Simulation summary

AsS2 (P-3m1) by HSE06+D3(BJ) => calculated VBM–CBM gap 0.00 eV
TiGa(0 0 1) (I41/amd), thickness t = 4.8 Å by HSE => calculated VBM–CBM gap 0.00 eV
Au3Zn(11-20) (P-6m2), thickness t = 4.4 Å by HSEsol => calculated VBM–CBM gap 0.00 eV
TaNbVW (F-43m) by HISS+SOC => calculated VBM–CBM gap 0.00 eV
LaY2Ni4Zn2 (C2/m) by vdW-DF3-opt1 => calculated VBM–CBM gap 0.00 eV
ferruccite (NaBF4) (Cmcm), (100) surface, 10.2 Å film by HSE06@PBE => calculated VBM–CBM gap 10.15 eV
lizardite (Mg3H4Si2O9) (P31m), isolated sheet, 1 layer thick by HSE06+D3 => calculated VBM–CBM gap 4.83 eV
Pd2Au7 (P-31m) by HSE => calculated VBM–CBM gap 0.00 eV
InSb3Se6 (P21/m) by optB86b-vdW => calculated VBM–CBM gap 0.36 eV
La3Cu (Pnma) by HSE => calculated VBM–CBM gap 0.00 eV
NaMg2AlS4(1 0 0) (I-42m), thickness t = 6.0 Å by HISS => calculated VBM–CBM gap 3.37 eV
ScPd2In7 (I4/mmm) by HSE => calculated VBM–CBM gap 0.00 eV
Ta4Rh5, (100)-oriented film, t_film ≈ 8 Å, surface ∥ parent {110}_cubic, outermost Rh → Co by HSE => calculated VBM–CBM gap 0.00 eV
Si3Ge2Sn(0 1 0) (Cm), slab thickness 8.0 Å, H-passivated by HSE => calculated VBM–CBM gap 1.66 eV
SnPtO4(1 1 0) (I41md), thickness t = 6.9 Å by HISS+SOC => calculated VBM–CBM gap 2.58 eV
ZnSe (P4/nmm) by DD-PBE0 => calculated VBM–CBM gap 2.75 eV; vs expt.: ZnSe (zincblende, F-43m): band gap = 2.82 eV (0 K)
Ta2Ni3Rh (Amm2) by HSE => calculated VBM–CBM gap 0.00 eV
CuAuSn(1 1 0) (F-43m), thickness t = 10.7 Å by optB86b-vdW => calculated VBM–CBM gap 0.00 eV
CdZnS2 (I-42d) by DFT-LDA => calculated VBM–CBM gap 1.23 eV
MgNiP (P4/nmm) by GGA-PBEsol => calculated VBM–CBM gap 0.00 eV
Sc3GeTe2(0 0 1) (Fddd), thickness t = 6.0 Å by HISS => calculated VBM–CBM gap 0.00 eV
Sr2Zn2In3Ga3 (C2) by HSE => calculated VBM–CBM gap 0.00 eV
Pd2Se3 (Pbcn) by r2SCAN+SOC => calculated VBM–CBM gap 0.00 eV
Rh2CoAl(1 1 0) (Fm-3m), thickness t = 8.3 Å by HSE => calculated VBM–CBM gap 0.00 eV
Fe2Pt2Ni5 (C2/m) by HSE => calculated VBM–CBM gap 0.00 eV
Pt5Ag(0 1 0) (Cmmm), thickness t = 11.8 Å by HSE => calculated VBM–CBM gap 0.00 eV
NbFe2In(1 1 0) (Fm-3m), thickness t = 8.6 Å by HSE => calculated VBM–CBM gap 0.00 eV
Sr2AuN(11-20) (R3m), thickness t = 3.8 Å by HSE => calculated VBM–CBM gap 1.50 eV
HfTiTa2Se8 (P-1) by mBEEF => calculated VBM–CBM gap 0.00 eV
PtPd3Ni4 (I4/mmm) by optB86b-vdW => calculated VBM–CBM gap 0.00 eV
Na5HCl4(1 0 0) (I4/mmm), thickness t = 7.8 Å by HSE => calculated VBM–CBM gap 4.36 eV
Fe3Co3Pt2Ni2 (P4mm) by HSE => calculated VBM–CBM gap 0.00 eV